DFT results

Sc2O [P4/nmm, no. 129] by PBEsol -> formation energy from the elements -2.0 eV atom⁻¹
Zr2TiPt [P4/mmm], on the lattice of Zr2TiNi by PBEsol (remark: without LO-TO splitting) -> highest phonon wavenumber at q = 0 (without LO–TO splitting) 278 cm^-1
ordered Zn0.5Cd0.5AlBr4 [P1, no. 1] by TASK -> calculated smallest direct gap 4.410 eV
GaAlAs2 [Pmn21] by r2SCAN -> formation energy from the elements -0.5 eV atom⁻¹
Zr2TiGeO8 [Imm2, no. 44] by PBEsol -> calculated E_gap 2.1 eV
CaBi2S2O2 [Cm, no. 8] by r2SCAN (remark: doubtful: the cell and its end members may not have kept one structure) -> E_mix (ref. CaBi2O4 and CaBi2S4, both C2/m) 123.0 meV per atom
ordered Li3Sb0.25As0.75 [Pm-3m, no. 221] by PBEsol+D3 -> electron effective mass m* 0.37 m₀
CdSiN2 [I-42d, no. 122] by vdW-DF3-opt1 -> formation energy from the elements -0.7 eV atom⁻¹
CuAl3P2Se2 [P-4m2, no. 115] by r2SCAN (remark: doubtful) -> lattice contribution to the c-axis thermal conductivity at 300 K 4.729 W/(m·K)
Al3BAs4 [Amm2, no. 38] by HSE06 -> calculated E_gap 1.2 eV
WRu5 [P-62m, no. 189] by HSE06 (remark: without LO-TO splitting) -> highest phonon wavenumber at q = 0 (without LO–TO splitting) 249 cm^-1
luzonite-type In0.25Ga0.75As by SCAN -> V/N 24 Å³/atom
CoNiW2Sb4 [P-3m1, no. 164] by rMS-RPBEl -> V/N 18 Å³/atom
Hf3ScAg4 [I4mm, no. 107] by MACE-MPA-0 (machine-learned potential) -> G_VRH 48.82 GPa, E_Hill 127.8 GPa, C11 199.8 GPa, C12 44.19 GPa, C13 95.06 GPa, C33 138.1 GPa
Nb3TiC2Sn2 [P3m1, no. 156] by r2SCAN -> a 3.245 Å, unit-cell edge length c 13.76 Å, D_calc 7.785 g/cm³, mean nearest-neighbour (NN) spacing 2.378 Å
ZrRuFeSn [F-43m], +2.4% uniaxial strain along [110], other dimensions held by r2SCAN -> mean nearest-neighbour (NN) spacing 2.740 Å, shortest bond length from Ru to its first coordination sphere 2.744 Å, maximum first-shell Ru–neighbour separation r_max 2.785 Å
MgYAuAg [F-43m, no. 216] by PBEsol -> formation energy from the elements -0.6 eV atom⁻¹
zirconium disulfide [R-3m, no. 166], (0001) plane strained biaxially by +1% by MACE-MPA-0+D3(BJ) (machine-learned potential) -> V/N 23 Å³/atom
YAuS2 [P2/m] by PBEsol (remark: doubtful) -> static εr 20
KBaTi2O6 [Pmm2] by PBEsol -> a 3.933 Å, length of lattice vector b 7.903 Å, unit-cell edge length c 3.973 Å, D_calc 4.951 g/cm³, mean nearest-neighbour (NN) spacing 2.091 Å
ordered Sc0.5Al0.5N [P-4m2, no. 115], (110) in-plane biaxial strain of +2%, no out-of-plane cell relaxation by PET-MAD-S 1.6+D3(BJ) (machine-learned potential) -> strain energy per atom 10.95 meV per atom, mean in-plane stress (negative in compression) 6.841 GPa
Ti2ZrC [P63/mmc, no. 194] by HSE06 -> V/N 15 Å³/atom
lanthanum diselenide [C2/m, no. 12] by r2SCAN -> V/N 30 Å³/atom
MnAu2Ga [Fm-3m, no. 225] by r2SCAN+SOC -> average DOS within approximately ±0.2 eV of the Fermi level 0.364 states/eV per atom, max. atomic spin moment ms 4.141 μB, maximum magnitude of the site-projected orbital moment 0.013 μB
Sr2CaAg [P4mm] by r2SCAN+rVV10 -> formation energy from the elements -0.1 eV atom⁻¹
SrAuO2 [R-3m] by LDA -> calculated E_gap 0.0 eV
ScRhNi2 [P4/mmm, no. 123], in the unit cell of ScRhPt2 by HSE06 -> calculated E_gap 0.0 eV
vanadium monoselenide [P63/mmc, no. 194], under uniaxial strain of +1% in the [0001] direction by r2SCAN-L (remark: not the ground state) -> average DOS within approximately ±0.2 eV of the Fermi level 0.335 states/eV per atom, Fermi velocity averaged over the Fermi surface 2.748 10⁵ m/s, spin polarisation near the Fermi level 8.26 %, max. atomic spin moment ms 2.537 μB
BaMoSe4 [I41/a, no. 88] by HSE06@PBE -> calculated smallest direct gap 1.482 eV
CaAuBi [P63mc, no. 186], in the unit cell of CaAuSb by LDA -> average DOS within approximately ±0.2 eV of the Fermi level 0.150 states/eV per atom
NiAs-type RhBi [P63/mmc] by WC -> frequency of the lowest Γ-point optical mode (negative values denote imaginary frequencies) 102.2 cm^-1
BaMgAuAg [R3m] by PBEsol -> C13 22.65 GPa, C33 56.64 GPa, C44 15.62 GPa, isotropically averaged Drude plasma energy 4.767 eV, in-plane Drude plasma frequency 5.294 eV, intraband plasma frequency ωp (E ∥ c) 3.480 eV